Simulation summary

fluorinated monoclinic HfO2(-111), with 18.3 F per nm², ligand transfer F* + GaCl3 → Cl* + GaFCl2, which hands Cl to a top Hf atom (originally bonded to 5 F and 3 O), 1.31 nm² cell | rev-vdW-DF2//r2SCAN+rVV10 (remark: not checked against measurements; other bonds change too; the starting site has a lower form; the surface is metastable, as it has a lower form) | reaction energy from the separated reactants to the separated products 0.75 eV | reaction energy to the adsorbed products, referenced to the separated reactants, excluding desorption -0.18 eV | reaction energy of the product desorption step 0.93 eV
gaseous CoCl(OH), name: chloro(hydroxo)cobalt | ωB97M-V//ωB97X-D3(BJ) | cobalt 3d content of the orbital containing the added electron in the relaxed negative ion 94 % | excess-electron orbital RMS radius (optimised anion) 0.9 Å
gas-phase electron-impact dissociative ionization e + SiFClI → SiFCl⁺ + I + 2e | r2SCAN-D4//ωB97X-D3(BJ) (remark: not checked against measurements) | Eth (thermochemical, 0 K) 11.44 eV
N replacing O in the TiN(001) / a-Al2O3 / TiN(001) stack, N = 8.6×10¹³ cm⁻², 2.1 Å from the electrode's outermost plane at interface 1, site with 3 Al and 1 Ti bonds | HSE06 (remark: one site in one model; includes a wider rearrangement of the stack; not checked against measurements) | ΔEf at the gate-electrode Fermi level, N2 and O2 molecules as references 2.72 eV
W (Im-3m), (5 5 -2) surface, unreconstructed, vicinal to (110) | r2SCAN+rVV10 on rescaled PBEsol geometries (remark: not checked against measurements) | WF 4.48 eV
gaseous BH2, name: boron dihydride | binary-encounter-Bethe (BEB) theory on Hartree-Fock orbitals with an ωB97M-V threshold (remark: not checked against measurements) | electron-impact total ionization cross section (TICS) at 10 eV 0.120 Å² | electron-impact total ionization cross section (TICS) at 12 eV 0.344 Å² | electron-impact total ionization cross section (TICS) at 15 eV 0.682 Å² | electron-impact total ionization cross section (TICS) at 20 eV 1.39 Å² | electron-impact total ionization cross section (TICS) at 30 eV 2.40 Å² | electron-impact total ionization cross section (TICS) at 50 eV 3.03 Å²
zinc-blende BN, phosphorus dopant on a nitrogen site (P_N), neutral defects, 1 × 10²⁰ cm⁻³, 300 K, RTA | PBEsol (partly with r2SCAN force constants) + T-matrix and Boltzmann transport (remark: the same calculation in r2SCAN missed its lab check) | frequency below which phonons contribute 50% of κL 7.6 THz | mean free path below which phonons carry 50% of the heat 430 nm
HfZrO4 (Pc), C on O's site next to F on O's site, polar orthorhombic phase, Hf and Zr in alternate (001) planes, charge +1, on the O site with 2 Zr at 2.04 to 2.16 Å and 1 Hf at 2.13 Å and the O site with 2 Hf at 2.04 to 2.13 Å and 1 Zr at 2.17 Å, atom: C with 1 O at 1.60 Å, 2 Zr at 2.15 to 2.17 Å and 2 Hf at 2.28 to 2.77 Å, part of the defect | r2SCAN ΔSCF (remark: such values missed their lab check) | C 1s binding energy minus that of carbon substituting for oxygen in charge state -2 2.75 eV | initial-state component of the C 1s XPS chemical shift, referenced to carbon substituting for oxygen in the -2 charge state 2.51 eV | final-state relaxation contribution to the C 1s BE shift (reference: C on the O sublattice at charge -2) 0.24 eV